Computed values

At the DFT-PBEsol level, wurtzite Al0.75Sc0.25N doped with 8.33% Ga on the cation sites ((0001) film, -1% biaxial strain, one Al32Sc12Ga4N48 SQS, lowest-barrier unconstrained switching path found, 48 f.u.) (remark: not checked against measurements) shows a ΔEsw (switching barrier) of 82.5 meV per formula unit. At the HSE06 on r2SCAN+rVV10 geometries level, scandium-doped Hf0.5Zr0.5O2 in the polar Pca2_1 phase, Sc on 6.25% of cation sites with compensating V_O on 1.56% of O sites ((001) film, -3% biaxial strain, one Hf15Zr15Sc2O63 SQS, lowest-barrier unconstrained switching path found, 32 f.u.) (remark: not checked against measurements; the path passes a structure below both polar states) shows a ΔEsw (switching barrier) of 27.5 meV per formula unit.